compound & space group & case & method & remark & result \\
\hline
ZnAg4 & C2/m, no. 12 & - & r²SCAN & - & density of states within about 0.4 eV of the Fermi level 0.261 states/eV per atom \\
A15 Nb3Pt & Pm-3n & Pd substituting for Nb, 1 in 24 & PBEsol+DMFT & - & largest lasting moment of a d shell in the paramagnet 0.182 μB; largest instantaneous moment of a d shell 1.755 μB \\
AlZn7 & C2/m, no. 12 & neutral Vac(Zn) center (next to 4 Al and 8 Zn), 32-atom cell & r2SCAN+D3(BJ) & - & density of states within about 0.4 eV of the Fermi level 0.300 states/eV per atom \\
NdSbTe(001) slab & P4/nmm, no. 129 & 9.2 Å film & r²SCAN & doubtful & surface energy 0.36 J/m2 \\
AgNb5 & P2/m, no. 10 & - & GGA-PBEsol & - & volume 17.3 Å³/atom \\
GeSi5 & R3, no. 146 & neutral Ge(Si) center (site 6 of 6), 48-atom cell, Si-rich & GGA-PBEsol & - & formation energy -0.07 eV \\
ordered AlAs0.8P0.2 & I-4, no. 82 & - & MGGAC & - & hole mass (harmonic mean over directions) 0.351 m_e \\
Na2CsF3(010) slab & Immm, no. 71 & 11.4 Å film & SOGGA & - & ionization potential 5.90 eV \\
ordered Hf0.5Zr0.5O2 & I41md, no. 109 & neutral Hf(Zr) center, 48-atom cell & DSH & - & calculated widest gap near the Fermi level 7.025 eV; calculated gap between filled and empty levels 7.025 eV \\
antiferrodistortive strontium titanium oxide & - & Ce(Sr) center, 1 in 8 & GGA-PBEsol & doubtful & net spin moment of the cell 0.493 μB; largest spin moment on one atom 0.756 μB \\
Y5Si3 & I4/mcm & neutral Y vacancy (8-fold site), 32-atom cell & HSE & - & density of states within about 0.4 eV of the Fermi level 0.679 states/eV per atom \\
BaGa2Ge2 & Cmcm & (010) surface, 10.7 Å film & HSEsol & - & calculated band gap 0.00 eV \\
V2TiN & P4/nmm, no. 129 & - & GFN1-xTB (tight binding) & - & volume 10.8 Å³/atom \\
GaCdZnAgTe4 & Pm, no. 6 & - & HSE12 & - & volume 31.6 Å³/atom \\
Cu4YMg & F-43m, no. 216 & - & r2SCAN+rVV10 & - & density of states within about 0.4 eV of the Fermi level 0.429 states/eV per atom \\
Al6Ga2N7P & P3m1, no. 156 & - & r²SCAN & - & lattice constant a 3.196 Å; lattice constant c 20.90 Å \\
Ga3In3P2Sb4 & Cm, no. 8 & - & r2SCAN+SOC & - & density of states within about 0.4 eV of the Fermi level 0.081 states/eV per atom \\
ZnRuMnV & F-43m, no. 216 & - & r2SCAN+rVV10 & doubtful & density of states within about 0.2 eV of the Fermi level 0.630 states/eV per atom; mean Fermi velocity 2.917 10⁵ m/s; spin polarisation near the Fermi level -54.80 %; largest spin moment on one atom 3.274 μB \\
Cr2Pd3Pt5 & Pm & - & HSE & not the ground state; doubtful: the cell isn't fully relaxed & volume 15.0 Å³/atom \\
LaRhPF & P4/nmm & (101) surface, 10.7 Å film & r2SCAN+SOC & - & density of states within about 0.2 eV of the Fermi level 0.294 states/eV per atom \\
ordered In0.4Ga0.6As0.2Sb0.8 & Imm2, no. 44 & - & r²SCAN & - & calculated gap between filled and empty levels 0.000 eV \\
Mn6YGe6(10-11) slab & P6/mmm, no. 191 & 3.9 Å film & GGA-PBEsol & - & surface energy 1.77 J/m2 \\
SrPdTe & I41md & - & HSE & - & lattice constant a 4.482 Å; lattice constant c 16.26 Å; density 6.539 g/cm³; mean distance to the nearest neighbour 2.905 Å; shortest distance between two atoms 2.650 Å \\
Al6CuRu2(100) slab & C2/m, no. 12 & 16.7 Å film & GGA-PBEsol & - & work function 3.97 eV \\